DFT results

Crystal & Symmetry & System & Theory & Result \\
\hline
rhombohedral Mo1 Ru11 & R32, no. 155 & -0.5% uniaxial strain along [1-100] & PBE & density of states within about 0.4 eV of the Fermi energy 0.900 states/eV per atom; strain energy per atom 0.511 meV atom⁻¹; applied uniaxial stress (σ > 0 for tension) -2.377 GPa \\
YNiO3 & Pnma & - & PBE & net spin moment 0.19 μB per atom \\
rhombohedral ordered Hg$_{0.2}$Zn$_{0.8}$S & R3m, no. 160 & - & PBEsol & lattice parameter a 3.846 Å; c 47.70 Å; ρ 5.074 g/cm³; avg. NN distance r$_{NN}$ 2.336 Å \\
monoclinic Cs4 S3 Sn1 Te1 & Cm, no. 8 & Cm order with 50% unlike pairs & PBEsol & mean atomic volume 40.0 Å3/atom \\
trigonal Co2 Ge6 Ni1 & P$\bar{3}$m1, no. 164 & at 3 GPa & LDA & lattice parameter a 3.916 Å; c 9.512 Å; ρ 8.048 g/cm³; avg. NN distance r$_{NN}$ 2.368 Å; minimum first-shell distance around Ni 2.401 Å; longest Ni–neighbour distance in the first coordination sphere 2.433 Å \\
orthorhombic F2 Pb1 & P2$_{1}$2$_{1}$2$_{1}$, no. 19 & +6.75% shear strain between [100] and [010] & PBEsol & electron band mass 0.77 mₑ \\
trigonal Ni7 Ru1 Si4 & P$\bar{3}$m1, no. 164 & - & PET-OMat-S (machine-learned potential) & E$_{form}$ -0.48 eV per atom \\
Au3Cu2Ag3 & P-4m2 & +1.5% biaxial strain in the (001) plane & EAM (force field) & strain energy per atom 2.147 meV atom⁻¹; average in-plane stress (tensile positive) 1.381 GPa \\